First-principles data

formula  symmetry  case  method  remark  result
LaFe3Ge2  P6_3/mmc, No. 194  NSP calculation  LDA  -  mean density of states in a window of roughly ±0.4 eV centred on E_F 1.484 states/eV per atom
NbWSe2Te2  P3m1  -0.5% biaxial strain in the (0001) plane  r2SCAN+rVV10  doubtful: the average over energy may be far from the value at the Fermi level itself, and can even change the other way  mean density of states in a window of roughly ±0.4 eV centred on E_F 0.445 states/eV per atom
Re3MoO12  Pmmm, No. 47  -  rSCAN  -  mean density of states in a window of roughly ±0.4 eV centred on E_F 0.191 states/eV per atom
RhIn3  P4_2/mnm, No. 136  ε_biax = +2.25% in the (110) plane  r²SCAN  -  mean density of states in a window of roughly ±0.4 eV centred on E_F 0.354 states/eV per atom; energy difference ΔE with respect to the unstrained lattice 10.50 meV/atom; avg. in-plane stress (+ = tension) 3.144 GPa
CoNi7B4  Amm2, No. 38  +2% axial strain along [001] at fixed cross-section  GGA-PBEsol  -  mean density of states in a window of roughly ±0.4 eV centred on E_F 0.742 states/eV per atom; spin polarisation in the vicinity of the Fermi level -7.03 %; largest local spin magnetic moment μ_spin 0.484 μ_B; energy difference ΔE with respect to the unstrained lattice 4.905 meV/atom; uniaxial stress (tension positive) 8.982 GPa
La4IrO7  C2/m  -3% uniaxial strain along [010]  GGA-PBEsol  -  mean density of states in a window of roughly ±0.4 eV centred on E_F 0.132 states/eV per atom; energy difference ΔE with respect to the unstrained lattice 11.58 meV/atom; uniaxial stress (tension positive) -8.195 GPa
Co4RhNiAl6  Imm2, No. 44  -1% [001] uniaxial strain  HSE12s  -  mean density of states in a window of roughly ±0.4 eV centred on E_F 0.291 states/eV per atom; spin polarisation in the vicinity of the Fermi level -22.05 %; largest local spin magnetic moment μ_spin 1.624 μ_B
PdRuF6  P3, No. 143  -  GGA-PBEsol  -  mean density of states in a window of roughly ±0.4 eV centred on E_F 0.620 states/eV per atom; spin polarisation in the vicinity of the Fermi level -33.15 %; largest local spin magnetic moment μ_spin 1.229 μ_B; total energy with respect to the R-3-ordered phase 22.66 meV/atom
Lu2AsTe  P63/mmc  -  optB86b-vdW  -  mean density of states in a window of roughly ±0.4 eV centred on E_F 0.388 states/eV per atom
MnCo3Ga2  P-3m1, No. 164  under an applied pressure of 3 GPa  LDA  -  mean density of states in a window of roughly ±0.4 eV centred on E_F 0.700 states/eV per atom; spin polarisation in the vicinity of the Fermi level 37.99 %; largest local spin magnetic moment μ_spin 2.683 μ_B
ZrTeSe  P-3m1  -  rev-vdW-DF2  -  mean density of states in a window of roughly ±0.4 eV centred on E_F 0.297 states/eV per atom
Ba2CoPtN  P4/mmm  at 2 GPa  HISS  -  mean density of states in a window of roughly ±0.4 eV centred on E_F 0.056 states/eV per atom; largest local spin magnetic moment μ_spin 1.754 μ_B